DFT results

Q: What does DFT-PBEsol give for Hf3NbAl2C2 [No. 156]?
A: The single-crystal elastic constant C33 is 269.0 GPa, the single-crystal elastic constant C44 is 119.4 GPa, the Poisson's ratio (Hill) is 0.206, the polycrystalline longitudinal sound velocity is 5.715 km s⁻¹, the isotropic aggregate V_S is 3.478 km s⁻¹ and the θ_D from elastic constants is 456.8 K.

Q: What does DFT-PBEsol give for Ru3RhPt2 [No. 156]?
A: The single-crystal elastic constant C33 is 515.3 GPa, the single-crystal elastic constant C44 is 60.33 GPa, the Poisson's ratio (Hill) is 0.340, the polycrystalline longitudinal sound velocity is 5.401 km s⁻¹, the isotropic aggregate V_S is 2.662 km s⁻¹ and the θ_D from elastic constants is 369.5 K.

Q: What does DFT-PBEsol give for Hf2Zr7 [No. 189]?
A: The single-crystal elastic constant C33 is 198.7 GPa, the single-crystal elastic constant C44 is 32.47 GPa, the Poisson's ratio (Hill) is 0.325, the polycrystalline longitudinal sound velocity is 4.335 km s⁻¹, the isotropic aggregate V_S is 2.207 km s⁻¹ and the θ_D from elastic constants is 262.1 K.

Task: estimate the DFT-PBEsol result for YNi2Al2 [No. 139].
Answer: single-crystal elastic constant C33 160.5 GPa, single-crystal elastic constant C44 55.85 GPa, Poisson's ratio (Hill) 0.349, polycrystalline longitudinal sound velocity 5.633 km s⁻¹, isotropic aggregate V_S 2.710 km s⁻¹ and θ_D from elastic constants 360.7 K

Task: estimate the DFT-PBEsol result for Nb2VMo5 [I4/mmm].
Answer: single-crystal elastic constant C33 433.5 GPa, single-crystal elastic constant C44 77.39 GPa and Poisson's ratio (Hill) 0.321

Task: estimate the DFT-PBEsol result for Pd4Ag5 [No. 139].
Answer: single-crystal elastic constant C33 189.4 GPa, single-crystal elastic constant C44 73.82 GPa, Poisson's ratio (Hill) 0.351, polycrystalline longitudinal sound velocity 4.390 km s⁻¹, isotropic aggregate V_S 2.101 km s⁻¹ and θ_D from elastic constants 281.3 K

Task: estimate the DFT-PBEsol result for ordered PbS0.2Se0.8 [No. 87].
Answer: single-crystal elastic constant C33 140.5 GPa, single-crystal elastic constant C44 17.78 GPa, Poisson's ratio (Hill) 0.265, polycrystalline longitudinal sound velocity 3.407 km s⁻¹, isotropic aggregate V_S 1.926 km s⁻¹ and θ_D from elastic constants 210.3 K

Task: estimate the DFT-PBEsol result for Rb2TeBr4I2 [I4/m].
Answer: single-crystal elastic constant C33 19.34 GPa, single-crystal elastic constant C44 4.84 GPa, Poisson's ratio (Hill) 0.317, polycrystalline longitudinal sound velocity 1.982 km s⁻¹, isotropic aggregate V_S 1.027 km s⁻¹ and θ_D from elastic constants 102.6 K

Task: estimate the DFT-PBEsol result for Ca2AuGa [No. 123].
Answer: single-crystal elastic constant C33 58.88 GPa, single-crystal elastic constant C44 36.79 GPa, Poisson's ratio (Hill) 0.283, polycrystalline longitudinal sound velocity 3.610 km s⁻¹, isotropic aggregate V_S 1.987 km s⁻¹ and θ_D from elastic constants 231.0 K

Q: What does DFT-PBEsol give for Y6RuGa2 [No. 189]?
A: The single-crystal elastic constant C33 is 85.11 GPa, the single-crystal elastic constant C44 is 31.23 GPa, the Poisson's ratio (Hill) is 0.349, the polycrystalline longitudinal sound velocity is 4.014 km s⁻¹, the isotropic aggregate V_S is 1.931 km s⁻¹ and the θ_D from elastic constants is 222.1 K.

Q: What does DFT-PBEsol give for GaAl2N2P [No. 156]?
A: The single-crystal elastic constant C33 is 269.4 GPa, the single-crystal elastic constant C44 is 51.73 GPa, the Poisson's ratio (Hill) is 0.292 and the Vickers hardness (empirical model) is 9.836 GPa.

Q: What does DFT-PBEsol give for VRu3Te6 [R-3]?
A: The single-crystal elastic constant C33 is 138.1 GPa, the single-crystal elastic constant C44 is 70.77 GPa, the maximum phonon frequency at Γ (simulation cell) is 234.6 cm-1, the Poisson's ratio (Hill) is 0.259, the polycrystalline longitudinal sound velocity is 4.399 km s⁻¹ and the isotropic aggregate V_S is 2.510 km s⁻¹.

Q: What does DFT (r2SCAN) give for NbRuC [No. 129]?
A: The single-crystal elastic constant C33 is 514.2 GPa, the single-crystal elastic constant C44 is 154.3 GPa, the Poisson's ratio (Hill) is 0.252, the polycrystalline longitudinal sound velocity is 7.452 km s⁻¹, the isotropic aggregate V_S is 4.290 km s⁻¹ and the θ_D from elastic constants is 615.0 K.

Q: What does DFT (r2SCAN) give for MgPt4Pd4 [No. 139]?
A: The single-crystal elastic constant C33 is 263.9 GPa, the single-crystal elastic constant C44 is 104.8 GPa, the Poisson's ratio (Hill) is 0.342, the polycrystalline longitudinal sound velocity is 4.451 km s⁻¹, the isotropic aggregate V_S is 2.184 km s⁻¹ and the θ_D from elastic constants is 295.6 K.

Q: What does DFT-PBEsol give for HfZrAg [No. 123]?
A: The single-crystal elastic constant C33 is 152.2 GPa, the single-crystal elastic constant C44 is 73.39 GPa, the Poisson's ratio (Hill) is 0.317, the polycrystalline longitudinal sound velocity is 4.230 km s⁻¹, the isotropic aggregate V_S is 2.190 km s⁻¹ and the θ_D from elastic constants is 267.8 K.

Q: What does DFT-PBEsol give for Ca4PtAu [No. 123]?
A: The single-crystal elastic constant C33 is 81.79 GPa, the single-crystal elastic constant C44 is 8.27 GPa, the Poisson's ratio (Hill) is 0.344, the polycrystalline longitudinal sound velocity is 3.398 km s⁻¹, the isotropic aggregate V_S is 1.655 km s⁻¹ and the θ_D from elastic constants is 181.1 K.